DFT results

## rhombohedral Sn3Pb4Te7 [No. 160]
SevenNet-0 (machine-learned potential) results
softest optical mode frequency at q = 0 (negative if unstable): 21.53 cm-1

## ferroelectric orthorhombic ZrO2, +3% (010) biaxial strain
rigid-ion Morse (force field) results
strain energy E_s: 29.68 meV/atom
average in-plane normal stress (+ tensile, − compressive): 10.87 GPa

## ilmenite-type SnZnO3 [No. 148], pressure: 10 GPa
PBEsol results
CBM effective mass: 0.21 m_0

## tetragonal NiHfSiAs [No. 129]
MACE-MPA-0 (machine-learned potential) results
remark: without LO-TO splitting
ω_max(Γ): 260 cm-1